DFT results

cobalt pyrophosphate (P1̄) | r2SCAN+U | antiferromagnetic-to-paramagnetic transition temperature 8.0 K | mean-field estimate of the ordering temperature 11 K | Weiss temperature -10 K | bandwidth of the spin-wave dispersion 2.0 meV | maximum spin-wave velocity 1.1 km s⁻¹ | spin-wave velocity along the slowest direction 0.45 km s⁻¹
CuAl₂Se₃S (P1) | DFT-r2SCAN | stiffness matrix element C11 51.5 GPa | stiffness matrix element C12 27.1 GPa | stiffness matrix element C13 37.7 GPa | stiffness matrix element C22 56.4 GPa | stiffness matrix element C23 37.6 GPa | stiffness matrix element C33 58.5 GPa